{"formula": "argutite (GeO2)", "case": "Ir atom occupying a Ge lattice site, total magnetic moment 1 μB for q = 0 and 0 μB for q = -1", "xc": "DFT (r2SCAN)", "generalised configuration coordinate offset ΔQ between the 0 and -1 charge states [amu^½ Å]": 0.77, "maximum displacement of any atom between the q = 0 and q = -1 geometries [angstrom]": 0.05}
{"formula": "monoclinic InGaZnO4", "sg": "P2/m, #10", "case": "interstitial O next to interstitial O, ordered cations, spin moment of 0 μB in the +2 charge state and 1 μB in the +1 charge state, with the +2 state in a metastable geometry", "xc": "DD-r2SCAN", "remark": "one charge is never the lowest (negative U); the pair isn't bound at some charges", "generalised configuration coordinate offset ΔQ between the +2 and +1 charge states [amu^½ Å]": 7.53, "maximum displacement of any atom between the q = +2 and q = +1 geometries [angstrom]": 0.93}
{"formula": "diamond cubic Si", "case": "substitutional Bi dopant next to interstitial Si, spin magnetic moments of 0 and 1 μB in charge states +1 and 0, respectively, metastable in charge state +1", "xc": "hybrid DFT (HSE06)", "remark": "it has rearranged away from the named sites", "generalised configuration coordinate offset ΔQ between the +1 and 0 charge states [amu^½ Å]": 1.46, "maximum displacement of any atom between the q = +1 and q = 0 geometries [angstrom]": 0.08}
{"formula": "hafnon (HfSiO4)", "case": "N atom occupying an O lattice site, total magnetic moment 1 μB for q = +4 and 2 μB for q = +3", "xc": "DFT (r2SCAN)", "remark": "it has rearranged away from the named sites; the same atoms are lower as another defect; one charge is never the lowest (negative U); the spin is unsure", "generalised configuration coordinate offset ΔQ between the +4 and +3 charge states [amu^½ Å]": 10.04, "maximum displacement of any atom between the q = +4 and q = +3 geometries [angstrom]": 1.23}
{"formula": "anatase TiO2", "sg": "I41/amd, #141", "case": "N atom occupying an O lattice site, spin magnetic moments of 1 and 0 μB in charge states +6 and +5, respectively, metastable in charge state +6", "xc": "hybrid DFT (HSE06)", "remark": "it has rearranged away from the named sites; one charge is never the lowest (negative U); an unsure charge correction", "generalised configuration coordinate offset ΔQ between the +6 and +5 charge states [amu^½ Å]": 2.25, "maximum displacement of any atom between the q = +6 and q = +5 geometries [angstrom]": 0.18}
{"formula": "ordered Hf0.5Zr0.5O2", "sg": "Pc, #7", "case": "Ag atom occupying a Hf lattice site, spin magnetic moments of 2 and 1 μB in charge states +1 and 0, respectively, metastable in charge state 0", "xc": "DFT (r2SCAN)", "remark": "the same atoms are lower as another defect; the spin is unsure; one charge would lose its carrier to a band", "generalised configuration coordinate offset ΔQ between the +1 and 0 charge states [amu^½ Å]": 2.41, "maximum displacement of any atom between the q = +1 and q = 0 geometries [angstrom]": 0.14}
{"formula": "wurtzite ZnO", "case": "Sn atom occupying a Zn lattice site, total magnetic moment 0 μB for q = +2 and 1 μB for q = +1", "xc": "hybrid DFT (HSE06)", "generalised configuration coordinate offset ΔQ between the +2 and +1 charge states [amu^½ Å]": 1.10, "maximum displacement of any atom between the q = +2 and q = +1 geometries [angstrom]": 0.09}
{"formula": "interstitial H atom near the interface of a Si3N4 layer on Si(111)", "case": "on the a-Si3N4 side, 1.3 Å from interface 2, bonds to N: 1 at charge +1, 1 at charge -1", "xc": "hybrid DFT (HSE06)", "remark": "one site in one model; its rebonding leaves an atom further out short of a bond; the H stays a proton, with its electrons on the stack's own atoms; not converged with the cell's size; this method missed its lab check", "mass-weighted structural difference between the equilibrium geometries in charge states 0 and -1 [amu^½ Å]": 2.2}
{"formula": "rock-salt MgO", "case": "Tc atom occupying a Mg lattice site, total magnetic moment 2 μB for q = +3 and 3 μB for q = +2", "xc": "HISS", "generalised configuration coordinate offset ΔQ between the +3 and +2 charge states [amu^½ Å]": 1.05, "maximum displacement of any atom between the q = +3 and q = +2 geometries [angstrom]": 0.09}
{"formula": "cubic C", "sg": "Fd-3m, #227", "case": "substitutional Mg dopant, total magnetic moment 3 μB for q = +1 and 2 μB for q = 0", "xc": "DD-r2SCAN", "generalised configuration coordinate offset ΔQ between the +1 and 0 charge states [amu^½ Å]": 0.48, "maximum displacement of any atom between the q = +1 and q = 0 geometries [angstrom]": 0.06}
{"formula": "A-La2O3", "case": "Sb atom occupying a La lattice site, total magnetic moment 0 μB for q = 0 and 1 μB for q = -1", "xc": "DD-r2SCAN", "remark": "one charge is never the lowest (negative U)", "generalised configuration coordinate offset ΔQ between the 0 and -1 charge states [amu^½ Å]": 6.93, "maximum displacement of any atom between the q = 0 and q = -1 geometries [angstrom]": 0.54}
{"formula": "β-Ga2O3", "sg": "C2/m", "case": "Al on Ga's site next to a vacancy of O, on the Ga site with 6 O neighbours at a mean 2.00 Å and the O site with 4 Ga neighbours at a mean 2.01 Å, net spin 0 μB at charge +2 and 1 μB at charge +1, in a metastable form at charge +1", "xc": "DD-r2SCAN", "remark": "one charge is never the lowest (negative U); it has rearranged away from the named sites; the pair isn't bound at some charges", "generalised configuration coordinate offset ΔQ between the +2 and +1 charge states [amu^½ Å]": 2.98, "maximum displacement of any atom between the q = +2 and q = +1 geometries [angstrom]": 0.18}
{"formula": "Si2N2O", "sg": "Cmc21", "case": "B on Si's site, net spin 2 μB at charge +1 and 1 μB at charge 0", "xc": "DD-r2SCAN", "generalised configuration coordinate offset ΔQ between the +1 and 0 charge states [amu^½ Å]": 1.17, "maximum displacement of any atom between the q = +1 and q = 0 geometries [angstrom]": 0.12}
{"formula": "monoclinic HfO2", "sg": "P21/c", "case": "Ti on Hf's site next to interstitial H, net spin 0 μB at charge -1 and 1 μB at charge -2, in a metastable form at charge -1", "xc": "hybrid DFT (HSE06)", "remark": "one charge is never the lowest (negative U); the pair isn't bound at some charges", "generalised configuration coordinate offset ΔQ between the -1 and -2 charge states [amu^½ Å]": 1.73, "maximum displacement of any atom between the q = -1 and q = -2 geometries [angstrom]": 0.14}
{"formula": "alpha-GaN", "case": "Ca atom occupying a Ga lattice site next to a P atom occupying a N lattice site, spin magnetic moments of 0 and 1 μB in charge states +3 and +2, respectively, metastable in charge state +3", "xc": "hybrid DFT (HSE06)", "remark": "it has rearranged away from the named sites; one charge is never the lowest (negative U); the same atoms are lower as another defect", "generalised configuration coordinate offset ΔQ between the +3 and +2 charge states [amu^½ Å]": 2.12, "maximum displacement of any atom between the q = +3 and q = +2 geometries [angstrom]": 0.12}
{"formula": "oxygen interstitial close to the amorphous Al2O3/amorphous InGaZnO4 interface", "case": "amorphous Al2O3 layer, 5.0 Å away from interface 2, bonded to 1 oxygen when the charge is +2 and to 3 aluminum when it is -2", "xc": "hybrid DFT (HSE06)", "remark": "one site in one model; a metastable level; the glass itself may hold the carrier; its depth differs with its charge; this method missed its lab check; includes rebonding", "mass-weighted structural difference between the equilibrium geometries in charge states +1 and 0 [amu^½ Å]": 15.7}
{"formula": "near-interface interstitial H atom in the Al2O3-on-In0.5Ga0.5As(110) stack", "case": "8.0 Å into the In0.5Ga0.5As from interface 2, the lower (110) face of In0.5Ga0.5As against Al2O3, bonded to 1 As at charge +1, bonded to 1 Ga at charge -1", "xc": "hybrid DFT (HSE06)", "remark": "one site in one model; one charge is only metastable; its depth differs with its charge; this method missed its lab check; includes rebonding", "mass-weighted structural difference between the equilibrium geometries in charge states +1 and 0 [amu^½ Å]": 13.9}
{"formula": "indium on the hafnium site near the interface of a-HfO2 on a-In2O3", "case": "site in the amorphous HfO2 film, 1.3 Å off interface 1, CN = 6 (O)", "xc": "hybrid DFT (HSE06)", "remark": "one site in one model; one charge is only metastable; involves a charge at which the stack's own anions bond to each other; not converged with the cell's size; this method missed its lab check; includes rebonding", "mass-weighted structural difference between the equilibrium geometries in charge states +1 and 0 [amu^½ Å]": 15.9}
{"formula": "alpha-quartz SiO2", "sg": "P3221", "case": "vacancy of Si next to interstitial H, net spin 1 μB at charge 0 and 0 μB at charge -1, in a metastable form at charge 0 and -1", "xc": "DD-r2SCAN", "generalised configuration coordinate offset ΔQ between the 0 and -1 charge states [amu^½ Å]": 3.10, "maximum displacement of any atom between the q = 0 and q = -1 geometries [angstrom]": 0.41}
{"formula": "rhombohedral LaAlO3", "sg": "R-3c", "case": "vacancy of La, net spin 4 μB at charge +1 and 3 μB at charge 0", "xc": "hybrid DFT (HSE06)", "remark": "the spin is unsure", "generalised configuration coordinate offset ΔQ between the +1 and 0 charge states [amu^½ Å]": 3.06, "maximum displacement of any atom between the q = +1 and q = 0 geometries [angstrom]": 0.22}
{"formula": "alpha-Al2O3", "case": "Mo atom occupying an Al lattice site, total magnetic moment 0 μB for q = +3 and 1 μB for q = +2", "xc": "HISS", "generalised configuration coordinate offset ΔQ between the +3 and +2 charge states [amu^½ Å]": 1.28, "maximum displacement of any atom between the q = +3 and q = +2 geometries [angstrom]": 0.12}
{"formula": "N vacancy near the Si3N4/polar-Al0.25Ga0.75N interfaces", "case": "5.0 Å into a-Si3N4 from interface 1, where Si3N4 meets the metal-polar (0001) face of Al0.25Ga0.75N, site with 3 bonds to Si", "xc": "hybrid DFT (HSE06)", "remark": "one site in one model; includes a wider rearrangement of the stack; its rebonding leaves an atom further out short of a bond; this method missed its lab check; includes rebonding", "mass-weighted structural difference between the equilibrium geometries in charge states +3 and +1 [amu^½ Å]": 18.4}
{"formula": "interstitial O near the interface of SiO2 on the polar faces of 4H-SiC", "case": "3.1 Å into the amorphous SiO2 from interface 1, the Si face, (0001), of 4H-SiC against SiO2, bonded to 1 O + 1 Si at charge 0, bonded to 2 Si at charge -2", "xc": "hybrid DFT (HSE06)", "remark": "one site in one model; this method missed its lab check; includes rebonding", "mass-weighted structural difference between the equilibrium geometries in charge states 0 and -2 [amu^½ Å]": 13.1}
{"formula": "rutile SnO2", "case": "Au atom occupying a Sn lattice site, total magnetic moment 0 μB for q = +1 and 1 μB for q = 0", "xc": "DFT (r2SCAN)", "generalised configuration coordinate offset ΔQ between the +1 and 0 charge states [amu^½ Å]": 1.69, "maximum displacement of any atom between the q = +1 and q = 0 geometries [angstrom]": 0.19}
{"formula": "cubic Sc2O3", "case": "Mg atom occupying a Sc lattice site, at the Sc site with 6 O neighbors (average distance 2.12 Å), spin moment 1 μB in the 0 charge state and 0 μB in the -1 charge state, with the -1 charge state in a metastable structure", "xc": "DD-r2SCAN", "remark": "the same atoms are lower as another defect", "generalised configuration coordinate offset ΔQ between the 0 and -1 charge states [amu^½ Å]": 2.24, "maximum displacement of any atom between the q = 0 and q = -1 geometries [angstrom]": 0.23}
{"formula": "ZrSiO4", "sg": "I41/amd", "case": "P on Si's site, net spin 1 μB at charge 0 and 0 μB at charge -1, in a metastable form at charge 0", "xc": "DD-r2SCAN", "remark": "one charge is never the lowest (negative U); it has rearranged away from the named sites", "generalised configuration coordinate offset ΔQ between the 0 and -1 charge states [amu^½ Å]": 7.26, "maximum displacement of any atom between the q = 0 and q = -1 geometries [angstrom]": 0.99}
{"formula": "Ga vacancy point defect near the junction of GaN(0001) and Al0.5Ga0.5N lattice-coherent with it in the plane", "case": "4.2 Å into the GaN from interface 2 (N-face (000-1) GaN against Al0.5Ga0.5N), site bonded to 4 N", "xc": "hybrid DFT (HSE06)", "remark": "one site in one model; the defect moves or rebonds away from this site; this method missed its lab check; includes rebonding", "mass-weighted structural difference between the equilibrium geometries in charge states +3 and 0 [amu^½ Å]": 11.9}
{"formula": "h-BN", "sg": "P63/mmc, #194", "case": "interstitial H atom, total magnetic moment 1 μB for q = 0 and 0 μB for q = -1", "xc": "DD-r2SCAN", "remark": "one charge is never the lowest (negative U)", "generalised configuration coordinate offset ΔQ between the 0 and -1 charge states [amu^½ Å]": 1.54, "maximum displacement of any atom between the q = 0 and q = -1 geometries [angstrom]": 0.21}
{"formula": "4H-SiC", "case": "Mg atom occupying a Si lattice site next to a Ti atom occupying a Si lattice site, first defect on the hexagonal (h) and second on the cubic (k) Si site, net magnetic moment 3 μB when the charge is +1 and 2 μB when it is 0", "xc": "DD-r2SCAN", "remark": "the spin is unsure; the pair isn't bound at some charges", "generalised configuration coordinate offset ΔQ between the +1 and 0 charge states [amu^½ Å]": 0.81, "maximum displacement of any atom between the q = +1 and q = 0 geometries [angstrom]": 0.09}
{"formula": "O vacancy in the interfacial region of orthorhombic HfO2(100) on amorphous Al2O3", "case": "distance to interface 2 = 0.1 Å, in a-Al2O3, nearest neighbors 2 × Al, 2 × Hf", "xc": "hybrid DFT (HSE06)", "remark": "one site in one model; a lower structure may be missing; this method missed its lab check; includes rebonding", "mass-weighted structural difference between the equilibrium geometries in charge states +2 and 0 [amu^½ Å]": 8.3}
{"formula": "cubic Y2O3", "sg": "Ia-3", "case": "Zn on Y's site, on the Y site with 6 O neighbours at a mean 2.28 Å, net spin 0 μB at charge -1 and 1 μB at charge -2", "xc": "DFT (r2SCAN)", "remark": "it has rearranged away from the named sites; one charge is never the lowest (negative U); one charge would lose its carrier to a band", "generalised configuration coordinate offset ΔQ between the -1 and -2 charge states [amu^½ Å]": 8.28, "maximum displacement of any atom between the q = -1 and q = -2 geometries [angstrom]": 0.96}
{"formula": "carbon interstitial close to the amorphous Al2O3/amorphous InGaZn4O7 interface", "case": "interface 2, 2.0 Å inside the a-Al2O3, the +2 charge state binding to 1 Al and 2 O, the 0 state to 2 Al and 1 O", "xc": "hybrid DFT (HSE06)", "remark": "one site in one model; one charge is only metastable; includes a wider rearrangement of the stack; not converged with the cell's size; this method missed its lab check; includes rebonding", "mass-weighted structural difference between the equilibrium geometries in charge states +2 and 0 [amu^½ Å]": 17.6}